* regular Si-Si bond with added 2 H near the interface of SiO2 on Si(001) (model 2), 1.9 Å from interface 1 on the Si side: HISS (remark: one site in one model; shallow levels aren't counted; the defect moves or rebonds away from this site) thermodynamically stable charge state across the entire band gap of Si 0.00 e
* O vacancy near the interface of a HfO₂ and SiO₂ bilayer on Si(001), HfO₂ outermost, 1.6 Å into the amorphous SiO2 from interface 2, the first interface of SiO2 with HfO2, at a site bonded to 2 Si: r2SCAN (remark: one site in one model; shallow levels aren't counted) thermodynamically stable charge state across the entire band gap of Si 0.00 e
* Si4O5N2 on Si(001), Si dangling bond (backed by three Si, a centre of the Pb family) with N in place of the Si near the interface, 0.9 Å into the Si from interface 1: HISS (remark: one site in one model; shallow levels aren't counted) thermodynamically stable charge state across the entire band gap of Si 0.00 e